Formula  Symmetry  System  Theory  Result  expt.
CsCl-type cesium auride  Pm3̄m  -  PBE  hole mass (harmonic mean over directions) 0.225 m_e  -
InGaZnO4  Imma  started as Imma (form 1)  PBEsol  lattice constant a 6.048 Å; lattice constant b 6.187 Å; lattice constant c 8.656 Å; density 6.437 g/cm³; mean distance to the nearest neighbour 2.022 Å; shortest distance from Ga to another atom 1.995 Å  InGaZnO4 (amorphous): density 5.9 g/cm³ (film, X-ray reflectivity)
InGa₃Se₃S  P3m1  +2% biaxial strain in the (0001) plane  PBE+D3(BJ)  lowest optical phonon at the zone centre (negative if imaginary) 20.86 cm⁻¹  -
Cs₂Li₂SiO₄  P1̄  -1.2% biaxial strain in the (100) plane  PBE  calculated band gap 3.92 eV  -
tetragonal magnesium orthotitanate  -  -4.5% biaxial strain in the (001) plane  LDA  strain normal to the (001) plane 5.088 %  -
Ti₃MoSi₂C₆  C2  -1% biaxial strain in the (001) plane  r2SCAN  longest distance from Mo to its first shell of neighbours 2.005 Å; strain normal to the (001) plane 1.172 %  -
Al₃B₅N₈  Pmm2  -  LAK  calculated smallest direct gap 3.454 eV  -
TaNbCo6  P4/mmm  +2.4% uniaxial strain along [001]  PBE  mean transverse strain -0.723 %  -